First-principles data

DFT-r2SCAN predicts that the (100) surface plane of BiAg₂BaAs (P4/nmm) (4.7 Å film) has an E_vac − E_F of 3.38 eV.
MVS gives the (001) surface of WRu2 (I41/amd) (17.6 Å film) an E_vac − E_F of 4.92 eV.
r2SCAN+rVV10 gives the (010) surface of PdNiTe (Pnma) (9.4 Å film) an E_vac − E_F of 4.77 eV.
DFT-HSE06 predicts that the (101̄0) surface plane of ZnAgHf (P6̄2m) (20.1 Å film) has an E_vac − E_F of 4.13 eV.
DFT-r2SCAN gives the (0001) surface plane of elemental rhodium (R3̄m) (4.4 Å film) an E_vac − E_F of 5.19 eV. When Rh (Fm-3m) is measured, the work function is 4.65 eV (mean of literature values, surface cleanliness less certain).
HSEsol predicts that the (001) surface plane of CrHf₂N₃ (Immm) (13.8 Å film) has an E_vac − E_F of 3.81 eV.
DFT-r2SCAN gives the (101̄0) surface plane of MAX-phase GaZr₂C (14.3 Å film) an E_vac − E_F of 3.72 eV.
DFT-HSE06 predicts that the (112̄0) surface plane of MoTi₂CrN₄ (P3m1) (4.2 Å film) has an E_vac − E_F of 3.67 eV.
r2SCAN+SOC predicts that the (110) surface plane of Mo₄W₅Nb (P4/mmm) (8.9 Å film) has an E_vac − E_F of 4.74 eV.
DFT (LDA) predicts that Te substituting for Br in a sheet of CuC2NH2Br (25% Te) (remark: doubtful) has an E_vac − E_F of 4.57 eV.
r2SCAN+SOC predicts that the (101̄0) surface plane of ZnCuY (P6̄2m) (12.2 Å film) has an E_vac − E_F of 3.19 eV.
DFT-PBEsol gives the (0001) surface plane of Al₂Pt₃ (P6₃/mmc) (6.5 Å film) an E_vac − E_F of 4.91 eV.
vdW-DF3-opt1 gives the (110) surface plane of LaBa₃S₄ (P2/c) (11.1 Å film) an E_vac − E_F of 1.87 eV.
DFT-HSE06 gives the (010) surface plane of CdPt₂Ca₂ (Immm) (8.7 Å film) (remark: doubtful) an E_vac − E_F of 3.27 eV.
DFT-PBEsol gives the (100) surface plane of RhLaGeO (P4/nmm) (6.2 Å film) an E_vac − E_F of 3.59 eV.
r2SCAN+rVV10 gives a 2D slab of dicopper telluride (Cmcm) (2 layers) an E_vac − E_F of 4.61 eV.
DFT-r2SCAN predicts that the (100) surface plane of CoLaGe₃ (I4mm) (6.5 Å film) has an E_vac − E_F of 3.99 eV.
DFT-HSE06 gives the (110) surface plane of Cu₂NiMo (P4mm) (7.3 Å film) an E_vac − E_F of 4.18 eV.
HSE12 gives the (101) surface plane of In₄AuNi (P4/mmm) (7.3 Å film) an E_vac − E_F of 4.13 eV.
DFT-r2SCAN gives the (101̄0) surface plane of In₂Ag₃La (P6₃/mmc) (12.4 Å film) an E_vac − E_F of 4.25 eV.
DFT-r2SCAN predicts that the (100) surface plane of RhRuTaGe (I4̄m2) (8.0 Å film) has an E_vac − E_F of 4.59 eV.
HISS predicts that the (001) surface plane of Rh₂Ta (Cmcm) (9.7 Å film) has an E_vac − E_F of 4.65 eV.
HSE12s predicts that the (010) surface plane of Nb₂TaHf₃C₆ (C2/m) (4.8 Å film) has an E_vac − E_F of 3.81 eV.
N12 gives the (101̄0) surface plane of ZnCu₂IrSc₄ (R3̄m) (6.6 Å film) an E_vac − E_F of 3.09 eV.
DFT-r2SCAN predicts that the (110) surface of TaW5 (C2/m) (9.0 Å film) has an E_vac − E_F of 4.09 eV.
DFT-r2SCAN gives the (110) surface plane of PdIrLa₂ (Fm3̄m) (7.6 Å film) an E_vac − E_F of 2.95 eV.
vdW-DF3-opt1 gives a film, in (110) orientation, of Al₂RhNb (about 8 Å thick (on the ordered crystal's own axes), with Ru for the outermost Al) an E_vac − E_F of 5.00 eV.
DFT-r2SCAN predicts that the (112̄0) surface plane of CuRh₃ (R3̄m) (6.7 Å film) has an E_vac − E_F of 4.56 eV.
HSEsol predicts that the (110) surface plane of InAgLa₄ (P4/mmm) (11.1 Å film) has an E_vac − E_F of 3.08 eV.
rMS-RPBEl gives the (11-20) surface of V4AuSiC2 (P-6m2) (4.4 Å film) an E_vac − E_F of 3.92 eV.
DFT-PBEsol predicts that the (112̄0) surface plane of Cu₂Ag (P3̄m1) (4.0 Å film) has an E_vac − E_F of 4.44 eV.
DFT-r2SCAN gives the (0001) surface plane of Mo₃Nb (R3̄m) (4.6 Å film) an E_vac − E_F of 3.57 eV.